Calculated properties

Compound, Symmetry, System, Theory, Remark, Result, measured
ordered TaW0.5Mo0.5, "Fm-3m, No. 225", -, rSCAN, -, volume per atom 16.7 Å^3/atom, -
CaAl2Si2O8, "P-3, No. 147", -, WC, -, "calculated direct gap Eg,dir 5.078 eV", -
AgGaSn2, "P4/mmm, No. 123", -, r2SCAN+rVV10+SOC, -, volume per atom 21.9 Å^3/atom, -
LiCd2GaS4, I-42m, -, DFT (PBEsol), -, C13 45.77 GPa; C33 66.08 GPa; C44 29.24 GPa; Hill-averaged Poisson ratio 0.336; longitudinal wave speed cL in a polycrystal 4.391 km/s; transverse sound velocity vt of the polycrystalline aggregate 2.185 km/s, -
Sc4SbTe4, "C2/m, No. 12", uniaxially strained by -1% along [001], PET-MAD-S 1.6 (machine-learned potential), -, elastic strain energy 0.622 meV per atom; σ_uniaxial (tensile > 0) -0.693 GPa, -
VBiO5, "C2/c, No. 15", -, DFT (r2SCAN), doubtful: two programs disagree under PBEsol, electron effective mass m* 1.18 m_e, -
BaTeF6, C2/m, -, DFT (PBEsol), -, Hill shear modulus 11.50 GPa; Hill Young's modulus EH 27.82 GPa; Hill-averaged Poisson ratio 0.210; longitudinal wave speed cL in a polycrystal 3.151 km/s; transverse sound velocity vt of the polycrystalline aggregate 1.910 km/s, -
MgZrZnSn, "Pmmm, No. 47", -, DFT (PBEsol), -, lowest zone-center optical phonon frequency (negative if imaginary) 116.4 cm-1; electron-phonon coupling parameter 0.205; mean free path le of conduction electrons at room temperature 15.29 nm, -
Mg2Zn2SnGeO8, "C2/m, No. 12", -, hybrid DFT (HSE06), -, calculated Eg 4.03 eV, -
LiAgO2, "C2/c, No. 15", -, HSEsol+SOC, -, volume per atom 11.4 Å^3/atom, -
Se5S3, "P1, No. 1", at 6 GPa, HSE06+D3, -, lowest zone-center optical phonon frequency (negative if imaginary) 40.36 cm-1, -
GaAl2PAs2, "I-4m2, No. 119", -, DFT (PBEsol), -, transverse sound velocity vt of the polycrystalline aggregate 3.340 km/s; elastic Debye temperature θD 394.7 K, -
SrHfCoAs2, I-4m2, -, vdW-DF2, -, volume per atom 23.4 Å^3/atom, -
GeSi3, R3m, -, DFT (PBEsol), -, "lowest zone-center optical phonon frequency (negative if imaginary) 89.81 cm-1; mean κ_lat (T = 300 K) 67.44 W/m-K; basal-plane (⊥ c) lattice thermal conductivity at room temperature 72.25 W/m-K; phonon thermal conductivity along the c-axis at room temperature 57.82 W/m-K; κl,avg (300 K, no isotope scattering) 75.64 W/m-K", "Si0.75Ge0.25 (alloy, amorphous): thermal conductivity = 0.76 W/(m K) (298 K, sputtered film, out-of-plane)"
SnO2, Pnma, -, DFT (r2SCAN), -, ρ 7.182 g/cm3; average nearest-neighbour interatomic distance 2.094 Å; length of lattice vector a 7.804 Å; b-axis lattice constant 3.329 Å; lattice parameter c 5.365 Å; Sn-site bond length averaged over the 7 nearest neighbours 2.142 Å, SnO2 (P42/mnm): density = 7 g/cm³ (288 to 298 K)
CsRbOsO4, I-4, -, r2SCAN+D3(BJ)-ATM, -, ε∞ (isotropic average) 2.377; orientationally averaged refractive index in the long-wavelength limit 1.542, -